mBJ run on strontium gallium tantalate [I4/m, no. 87], under biaxial strain of -1% in the (001) plane finished: m_e* = 1.68 mₑ